Simulation summary

amorphous SiO2 with 4.1 OH per nm², reaction O-H* + TiCl4 → O-TiCl3* + HCl at a full inhibitor layer of acetic acid (bound by AcOH + OH* → C2H3O2* + H2O; 3.4 per nm²), 1.45 nm² cell, gas at 10 Pa / transition-state theory on HSE06-D3(BJ)//r2SCAN+rVV10 (remark: not checked against measurements; one patch of a glass that a learned potential made; the slab has a lower form; with estimated vibrations) / Arrhenius activation energy of the reaction from the adsorbed state (250 °C): 1.51 eV / log10 of the rate constant of the reaction from the adsorbed state in s⁻¹ (250 °C): -1.5 / log10 of the reverse rate constant in s⁻¹ (250 °C): 6.0 / log10 of the reaction probability per collision (250 °C): -10.8
HfZrO₄ (No. 7), S interstitial, an ordered alloy, in the lowest form on its migration path / r2SCAN (remark: a rival form or path lies close; not checked against measurements) / relaxation volume (charge +2, Fermi level at the valence band top): 14.6 Å³ / relaxation volume (charge +2, Fermi level at the conduction band bottom): 18.8 Å³
low-density a-InGaZnO₄ model with ρ = 5.24 g·cm⁻³, Ga atom (with a share of the trapped electrons; neighbours O at 1.90, 1.91 and 2.06 Å; nearest metal Zn at 2.50 Å; 1.68 Å from the defect) at an O vacancy (charge 0; the missing O was bonded to 2 Ga and 1 Zn; nearest metals Zn at 1.4 Å, Ga at 1.7 Å, Ga at 2.8 Å, Ga at 3.6 Å and In at 3.7 Å) / HSE06 ΔSCF on r2SCAN geometries (remark: not checked against measurements; a learned potential made the glass) / core-level Ga 2p binding-energy shift (relative to its element's mean in the defect-free film): -0.41 eV
H-covered Si(001)-2×1 with unrebonded SB steps, reaction SiH3(g) + H* → SiH4(g) (abstraction by a radical) at a surface Si atom at a step's edge, 4.73 nm² cell / HSE06-D3(BJ)//r2SCAN+rVV10 with a ωB97M-V cluster correction (remark: not checked against measurements; the surface has already gained unpaired spins) / adsorption energy before reaction (negative if bound): -0.37 eV
bare (0001) face of ruthenium, reaction thiophene → C4H3S* + H* (by C-H scission), 1.01 nm² cell / r2SCAN+rVV10 (remark: this method missed its lab check on barriers) / activation barrier (from the adsorbed state): 0.82 eV / transition-state energy (relative to the separated reactants): -2.13 eV
Mo(110) with 3.6 Cl per nm² on its terrace, etch step *MoO2Cl + *Cl → MoO2Cl2(g) (the Mo is an adatom, and takes Cl from the terrace), 1.12 nm² cell / transition-state theory on rev-vdW-DF2//r2SCAN+rVV10 (remark: not checked against measurements; the products lie above the transition state) / log10 of the rate constant of crossing the barrier in s⁻¹ (25 °C): 3.3 / log10 of the rate constant of crossing the barrier in s⁻¹ (250 °C): 7.3 / log10 of the rate constant of crossing the barrier in s⁻¹ (600 °C): 9.4
regular Hf-O bond near the interface of monoclinic HfO2(001) on amorphous SiO2, 0.3 Å into the monoclinic HfO2 from interface 1, total charge 0, reaction: Hf-O + NH3 → Hf-NH2 + H-O / r2SCAN+rVV10 + transition-state theory with a kT/h prefactor (remark: one path at one site in one model; not checked against measurements) / log10 of the zero-point-corrected forward rate per second (at 125 °C): -14.5 / log10 of the zero-point-corrected forward rate per second (at 400 °C): -3.0 / log10 of the zero-point-corrected reverse rate per second (at 125 °C): 4.1 / log10 of the zero-point-corrected reverse rate per second (at 400 °C): 7.9
a-HfO₂ with an OH site density of 6.7 sites/nm², reaction Hf(NEtMe)4 → HfC12H32N4(H)* (in which the surface's O-H bond parts, with what it took from the surface in brackets; Hf(NEtMe)4 = tetrakis(ethylmethylamido)hafnium) at a full inhibitor layer of bis(dimethylamino)dimethylsilane (bound by SiMe2(NMe2)2 + H* → SiC4H12N* + C2H7N; 1.7 per nm²), 1.19 nm² cell / ωB97M-V//r2SCAN+rVV10 (remark: not checked against measurements; one patch of a glass that a learned potential made) / transition-state energy (relative to the separated reactants): -0.64 eV / activation barrier (from the adsorbed state): 0.53 eV / shift of the transition-state energy by the inhibitor (inhibited less uninhibited surface, each at its best site): 1.01 eV
the gas-phase ion-pair formation e⁻ + SbH2Me → SbH2⁻ + CH3⁺ + e⁻ / B2GP-PLYP-D3(BJ)//ωB97X-D3(BJ) (remark: not checked against measurements) / thermochemical threshold energy at 0 K: 10.85 eV
amorphous mixed oxide of indium, gallium and zinc in the atomic proportions 2:1:2, O atom (of a hydroxyl; neighbours Zn at 1.97 Å (which has 5 O), In at 2.25 Å (6 O); H at 0.983 Å; 0.98 Å from the defect) at interstitial H (charge +1; as a hydroxyl; nearest metals Ga at 2.3 Å, Zn at 2.5 Å, In at 2.5 Å, Ga at 2.6 Å and Zn at 2.9 Å) / r2SCAN (remark: such values missed their lab check; a learned potential made the glass) / quadrupole coupling C_Q of ¹⁷O: -4.76 MHz / field-gradient asymmetry η: 0.49
amorphous Al2O3 with 7.2 OH per nm², H2 adsorbed on a full inhibitor layer of iodoethane (bound by EtI + H* → C2H5* + HI; 4.5 per nm²), 1.11 nm² cell / transition-state theory on ωB97M-V//r2SCAN+rVV10 (remark: r2SCAN+rVV10 missed its lab check on layers' densities and losses; one patch of a glass that a learned potential made; the slab has a lower form) / Arrhenius activation energy of molecular desorption (250 °C): 0.06 eV / log10 of the rate constant of molecular desorption in s⁻¹ (150 °C): 12.4 / log10 of the rate constant of molecular desorption in s⁻¹ (250 °C): 12.6 / log10 of the rate constant of molecular desorption in s⁻¹ (350 °C): 12.7 / log10 of the rate constant of molecular desorption in s⁻¹ (450 °C): 12.7
gas-phase reaction Zn(C2H5)(acac) → ZnH(acac) + C2H4, acac: acetylacetonate / optB88-vdW//PBE0-D3(BJ) (remark: the same calculation in ωB97M-V missed its lab check) / reaction enthalpy at 298 K: 90.9 kJ/mol
the gas-phase dissociation Cu(acac)(CNMe) → Cu(acac) + CNMe, CNMe: methyl isocyanide, acac: acetylacetonato / B2GP-PLYP-D3(BJ)//ωB97X-D3(BJ) (remark: not checked against measurements) / bond dissociation energy at 0 K: 1.93 eV
H–I bond cleavage (HI* → H* + I*) on the Si termination of hexagonal MoSi₂(101̄1) / RPBE//rev-vdW-DF2 (remark: not checked against measurements; the surface itself rearranges) / reaction energy (each species adsorbed separately): -1.40 eV
Al(CH₃)₂ClF(ads) → Al(CH₃)₂Cl(ads) + F(ads) on Al-terminated RuAl(100) / RPBE//rev-vdW-DF2 / activation barrier from the adsorbed reactant: 0.76 eV